According to r2SCAN meta-GGA, a (11-20) film of BeZrB (about 8 Å thick (on the ordered crystal's own axes), with Ga for the outermost Be) has a density of states N(E) averaged over approximately EF ± 0.2 eV of 0.434 states/eV per atom.

According to DFT (PBE), trigonal NbTaC (space group #156) has a density of states N(E) averaged over approximately EF ± 0.2 eV of 0.286 states/eV per atom.

According to r2SCAN meta-GGA, the (1 1 0) tetragonal V5S4 surface (space group #87) (18.8 Å film) has a density of states N(E) averaged over approximately EF ± 0.2 eV of 0.734 states/eV per atom.

At the DFT (PBE) level, the (10-10) trigonal CrPtSb2 surface (space group #164) (7.1 Å film) shows a density of states N(E) averaged over approximately EF ± 0.2 eV of 0.467 states/eV per atom, a spin polarization P close to the Fermi level of 26.71 % and a largest on-site spin moment of 3.708 μ_B.

According to DFT-LDA, hexagonal tantalum mononitride (space group #189) has a density of states N(E) averaged over approximately EF ± 0.2 eV of 0.096 states/eV per atom.

At the DFT (PBEsol) level, the (11-20) hexagonal molybdenum monophosphide surface (space group #187) (8.1 Å film) shows a density of states N(E) averaged over approximately EF ± 0.2 eV of 0.949 states/eV per atom.

According to DFT (PBE), the (1 1 0) tetragonal CrMoB2 surface (space group #109) (6.4 Å film) (remark: doubtful) has a density of states N(E) averaged over approximately EF ± 0.2 eV of 0.610 states/eV per atom.

At the DFT (PBE) level, the (100) surface of Cu3Sn (space group Pmmn) (8.7 Å film) shows a density of states N(E) averaged over approximately EF ± 0.2 eV of 0.313 states/eV per atom.